- Zr₄SiC₂ [Cmcm, #63]: r²SCAN net spin moment 0.00 μ_B/atom
- LiGeSbTe3 [P1], (010) surface: r²SCAN+rVV10 E_surf 0.40 J/m²
- LiPb₂NiO₆ [P1, #1]: r²SCAN bulk modulus B 103 GPa
- Li₂HgSiO₄ [Pmn2₁, #31]: r²SCAN+rVV10 volume 11.0 Å3/atom
- Cu2BeGeSe4 [I-42m]: HSE computed Eg 0.83 eV
- PtC₄O₂N₂H₁₀Cl₂ [P1̄, #2]: r²SCAN+rVV10 shear modulus 9 GPa, Young's modulus E 22 GPa
- CsYSe4 [P4/nbm]: HSE computed Eg 1.28 eV
- In₂V₂O₇ [Fd3̄m, #227]: r²SCAN+U computed smallest valence-to-conduction band separation at the same k-point 1.08 eV, computed band gap with SOC 0.62 eV